## isolated slab with 6 metal-atom layers built from bulk P21/c HfO2 in the (-111) orientation, bare, doped with 2 N for O and 1 O vacancy per 44 Å² cell, dopants in the middle layers
LDA on r2SCAN+rVV10 geometries results
remark: not checked against measurements
nitrogen incorporation energy with uptake of NH3 and release of H2O: 3.264 eV per N
absolute change on doping in the vacuum-level difference between the two faces: 0.27 eV